Simulation summary

According to LDA, AlB$_{3}$P$_{4}$ (No. 44) has a formation enthalpy of 0.23 eV per atom.
At the r2SCAN level, SnSSe (No. 186) (remark: doubtful: it includes the strain energy of another functional's geometry) shows a formation enthalpy of -0.13 eV per atom.
According to PBE+U, Ga$_{9}$Co$_{2}$Gd (No. 191) has a formation enthalpy of -0.27 eV per atom.
According to r2SCAN, Ti$_{2}$Ta$_{3}$C$_{3}$Si$_{2}$ (No. 160) (remark: doubtful: it includes the strain energy of another functional's geometry) has a formation enthalpy of -0.63 eV per atom.
According to MACE-MPA-0 (machine-learned potential), Co$_{6}$WTa (No. 225) has a formation enthalpy of -0.13 eV per atom.
According to PBEsol, Fe$_{4}$V$_{4}$CO (No. 47) (remark: doubtful) has a formation enthalpy of -0.31 eV per atom.
According to PET-OMAD-S (machine-learned potential), Sn3Pb3Si2 (P3m1) has a formation enthalpy of 0.28 eV per atom.
According to PET-MAD-S 1.6 (machine-learned potential), CuLi$_{2}$TeS$_{3}$I (No. 8) has a formation enthalpy of -0.70 eV per atom.
At the vdW-DF-C09 level, ordered SrHf$_{0.5}$Zr$_{0.5}$O$_{3}$ (No. 123) shows a formation enthalpy of -3.73 eV per atom.
At the LDA level, ordered AlP$_{0.25}$As$_{0.5}$Sb$_{0.25}$ (No. 160) shows a formation enthalpy of -0.42 eV per atom.
At the r2SCAN level, ordered Ga$_{0.5}$Al$_{0.5}$Sb (No. 8) (remark: doubtful: it includes the strain energy of another functional's geometry) shows a formation enthalpy of -0.23 eV per atom.
At the PBEsol level, a 2D sheet of ordered NbS$_{1.5}$Se$_{0.5}$ shows a formation enthalpy of -1.06 eV per atom.
At the PET-MAD-S 1.6 (machine-learned potential) level, ordered In$_{0.5}$Ga$_{0.25}$Al$_{0.25}$N (No. 156) shows a formation enthalpy of -0.54 eV per atom.
At the PBE level, AgNaTe (No. 129) shows a formation enthalpy of -0.55 eV per atom.
At the PET-MAD-S 1.6 (machine-learned potential) level, GaIn$_{2}$AsSb$_{2}$ (No. 6) shows a formation enthalpy of -0.26 eV per atom.
According to PBE, Cs2TiWI6 (P-3m1) has a formation enthalpy of -0.77 eV per atom.